Computed values

compound & symmetry & functional & remark & mixing enthalpy with respect to Cm In$_2$PAs and Cm Al$_2$PAs [meV/atom] \\
\hline
Al4In2P3As3 & Cm & B3LYP & doubtful: it includes the strain energy of another functional's geometry & 20.47 \\
ordered Al$_{0.75}$In$_{0.25}$P$_{0.5}$As$_{0.5}$ & P1 & RPBE & doubtful: it includes the strain energy of another functional's geometry & 13.29 \\